First-principles data

| compound | space group | case | functional | remark | result |
|---|---|---|---|---|---|
| NbN | Fm-3m | under a constant hydrostatic pressure of 8 GPa, in shear on (110) along [1-10], other stresses relaxed, stress and strain counted from the hydrostatic state | RPBE | not checked against measurements; in r2SCAN the structure is unstable, or nearly so, even before it's strained; earlier instabilities weren't tested | τ_ideal (true shear stress, first peak) 26.5 GPa; shear strain (engineering) at peak stress 17.5 % |
| MgO | - | gold substitutional on magnesium, charge +2, spin 1/2, about D4h symmetry, nucleus: O with 1 Au at 2.02 Å and 5 Mg at 2.15 to 2.26 Å, 2.02 Å from the atom with the most spin, mean of 4 alike | r2SCAN on HSE06 geometries | - | ¹⁷O NQCC -8.57 MHz; ∫(ρ↑ − ρ↓) dV over the atom's Voronoi cell 0.025 electrons |
| formation of CH3* and OH* from CH3OH* on ruthenium (0001) precovered with C2H5 at an areal density of 5.9 × 10¹⁴ cm⁻² | - | cell cross-section 1.02 nm^2 | RPBE//rev-vdW-DF2 | not checked against measurements | surface reaction energy ΔE, each adsorbate in its own cell 0.47 eV |
| pristine Mo(110) slab | - | band of the antisymmetric C-H stretch of CH3 bonded to O (2 modes per cell) at the reacting site before the step OMe* + H* → MeOH (earlier: MeOH dissociates at a bond to H), supercell cross-section 1.1 nm² | PBEsol | - | d_avg of the bonds involved in the stretching mode 1.103 Å |
| hydroxylated monoclinic HfO2(-111), with 2.3 terminal OH, 2.3 bridging OH and 2.3 H2O per nm² | - | reaction O-H* + Ti(OiPr)4 → O-Ti(OiPr)3* + iPrOH (first ligand exchange), 1.31 nm² cell | ωB97M-V//r2SCAN+rVV10 | not checked against measurements | energy of adsorption before reaction, with negative values for bound states -2.43 eV; reaction energy from separated reactants to separated products -1.97 eV; reaction energy ΔE, separated reactants → separated products, at the most favorable site found -2.35 eV; reaction energy excluding product desorption (separated reactants to adsorbed products) -2.03 eV |
| α-cristobalite SiO2(101) with 4.9 Q³ silanols/nm² | - | N atom (in C6H17HfN2S; bonded to 2 C and Hf; one of 2 alike) of the adsorbed product of the step O-Hf(NEtMe)3* + H2S → O-Hf(NEtMe)2(SH)* + HNEtMe (earlier: Hf(NEtMe)4 binds at O-H and loses NEtMe as HNEtMe), 0.61 nm⁻² coverage | r2SCAN on r2SCAN+rVV10 geometries | the product may have lower forms | N Bader charge (ground state) -1.27 e; final-state Bader charge of N, including the core-hole charge -1.19 e; core-hole-induced increase in the adsorbate's Bader electron count (overestimates CT) 0.12 |
| wurtzite CdSe (P63mc) with In on 6.25% of the Cd sites (1.1×10²¹ cm⁻³) | - | periodic array of neutral dopants, at the undoped r2SCAN+rVV10 lattice, no spin-orbit coupling | r2SCAN | not checked against measurements; the mass is rough, as the band is strongly mixed | ratio of doped to pristine band group velocity at the Fermi level, with supercell folding corrected for 0.93 |
| sapphire (Al2O3) | - | magnesium substitutional on aluminum next to a fluorine substitutional on oxygen, charge -1, spin 1/2, about C1 symmetry, nucleus: Al with 5 O at 1.83 to 2.04 Å, with the most spin | PBEsol on HSE06 geometries | this charge is never the stable one | ²⁷Al nuclear quadrupole coupling constant (NQCC) -5.06 MHz; ∫(ρ↑ − ρ↓) dV over the atom's Voronoi cell 0.244 electrons |
| TaSi2 | P6_222 | nitrogen hopping between interstitial positions, at the energy maximum along the (001) in-plane migration path, 1 Si and 2 Ta around N | r2SCAN | - | partial charge on nitrogen from Bader analysis -1.84 e; V_Bader(N) 10.3 Å3 |
| HfZrO4 | Pc | Sc on Hf's site next to Si on Hf's site, polar orthorhombic phase, Hf and Zr in alternate (001) planes, charge 0, spin 1/2, about C1 symmetry, nucleus: Si with 6 O at 1.76 to 1.88 Å, part of the defect, 1.76 Å from the atom with the most spin | DD-PBE0 on HSE06 geometries | a lower, rearranged state exists | ∫(ρ↑ − ρ↓) dV over the atom's Voronoi cell -0.013 electrons |
| MoN | Pnma | indium substitutional on molybdenum | RPBE on r2SCAN geometries | not checked against measurements; the perfect host can distort, which makes this less sure | In impurity formation energy, referenced to bulk In and bulk Mo 3.34 eV |
| β-Ga2O3 | C2/m | zinc substitutional on gallium next to an indium substitutional on gallium, charge 0, spin 1/2, on the Ga site with 4 O at a mean 1.84 Å and the Ga site with 6 O at a mean 2.00 Å, about Cs symmetry, nucleus: Zn with 4 O at 1.88 to 2.02 Å, part of the defect, 2.02 Å from the atom with the most spin | PBEsol on HSE06 geometries | the isotropic part lacks core polarization | isotropic hyperfine coupling constant of ⁶⁷Zn -18.6 MHz; axial hyperfine parameter b(⁶⁷Zn) (where A∥ = a + 2b) 5.27 MHz |
| Al2SbAs | P-4m2 | F on Sb's site, an ordered alloy | r2SCAN+rVV10 with HSE06 band edges | a charge may not be stable; spin-orbit coupling matters here, and is left out | (2+/0) charge transition level above the VBM 0.19 eV; (2+/0) charge transition level below the CBM 1.14 eV |
| near-interfacial P_Si defect with H incorporated in Si3N4-on-Si(001) | - | depth in Si = 1.2 Å, relative to interface 1 | HSE06 | one site in one model; not checked against measurements | reaction energy ΔE for passivation with a reservoir of H2 molecules (Fermi level in the middle of the silicon band gap, negative when exothermic) 0.10 eV |
| gaseous Ti(GeH3)(NMe2)2 | - | name: bis(dimethylamido)(germyl)titanium | ωB97M-V//ωB97X-D3(BJ) | not checked against measurements; a ground state's spin is unsure | adiabatic ionization energy 6.47 eV |
| amorphous CaMgSi2O6 | - | reaction Si-O + NH3 → Si-NH2 + H-O of one molecule with one Si-O bond, at one 1.62 Å bond picked for a low transition state, with the attacked Si bonded to 4 O, and the leaving O to 1 Si, 2 Mg and 1 Ca at angles of 77°, 96° and 147° to the bond | r2SCAN+rVV10 | not checked against measurements; a learned potential made the glass; other bonds change too; the search is unsure in glasses with a metal | initial-state energy (molecule next to the bond) referenced to the free gas and the bare glass -0.49 eV |
| chlorine interstitial in a-In2O3 | - | Fermi level at the conduction band edge, relative to ½Cl2 | HSE06 (relaxed in HSE06) | a learned potential made the glass; not checked against measurements | formation energy standard deviation among defect sites, charge -1 0.39 eV |
| argutite (GeO2) | - | nitrogen substitutional on oxygen next to a nitrogen substitutional on oxygen, q = -1, S = 1/2, approximately C1 symmetry | r2SCAN on HSE06 geometries | - | summed spin population Σρ(Ge) -0.02 electrons; summed spin population Σρ(N) 0.91 electrons; summed spin population Σρ(O) 0.11 electrons |
| interstitial-type O defect near the boundary of non-crystalline HfO2 on non-crystalline In2O3 | - | on the a-In2O3 side, 6.9 Å from interface 1, bonds: 2 O at charge +2, 4 In at charge -2 | r2SCAN | one site in one model; shallow levels aren't counted; its depth differs with its charge | q(EF = E_VBM), a-In2O3 2 e; defect charge state with the Fermi level at the conduction band edge of amorphous In2O3 -2 e |
| dissociation of adsorbed CH3C(C)NH2 into adsorbed CH2C(C)NH2 and H on the Co/Si-terminated CoSi2(110) surface | - | - | harmonic transition-state theory on RPBE//rev-vdW-DF2 | the barrier may be too low, as DFT didn't follow the whole path | log10 of the forward rate coefficient in s⁻¹ at 200 °C -2.4; log10 of the forward rate coefficient in s⁻¹ at 300 °C -0.1; log10 of the forward rate coefficient in s⁻¹ at 400 °C 1.6; base-10 logarithm of the per-site reverse rate constant in s⁻¹ at 300 °C and unit coverages 10.4 |
| the gas-phase dissociative ionization e⁻ + Ge(MeCp)2 → Ge(MeCp) + MeCp⁺ + 2 e⁻ | - | - | B2GP-PLYP-D3(BJ)//ωB97X-D3(BJ) | not checked against measurements; a ground state's spin is unsure | Eth (thermochemical, 0 K) 10.73 eV |
| Hf on Ga's site with added H near the interface of amorphous Al2O3 on β-Ga2O3(-201) | - | depth 2.3 Å in β-Ga2O3 (from interface 1) | HISS | one site in one model; its depth differs with its charge; not checked against measurements | binding energy (positive if bound) relative to a free H atom (Fermi level at the VBM of β-Ga2O3) 5.96 eV; binding energy (positive if bound) relative to a free H atom (Fermi level at mid-gap of β-Ga2O3) 3.28 eV; binding energy (positive if bound) relative to a free H atom (Fermi level at the CBM of β-Ga2O3) 0.60 eV |
| SiO2 on Si(001) | - | Si dangling bond (backed by three Si, a centre of the Pb family) near the interface, 0.9 Å into the Si from interface 1, total charge 0, reaction: Si-H + H2O → Si-OH + H2 | HISS | one path at one site in one model; the reactants have a lower arrangement; not checked against measurements | activation energy of the forward reaction 1.52 eV; reaction energy -0.61 eV |
| unpassivated (10-10) face of wurtzite ZnO | - | ordered monolayer of the phosphonic acid C11H23O3P (R-PO(OH)2 → RPO3H* + H*, R = undec-10-enyl, H* on a surface anion) | BEEF-vdW on rev-vdW-DF2 geometries | not checked against measurements; a small difference, which magnifies errors; at one density or more, a proton has passed between the heads, so the equation gives their average form | ΔE per added molecule (2.98 → 3.98 molecules/nm², ΔE < 0 favorable) -1.7 eV |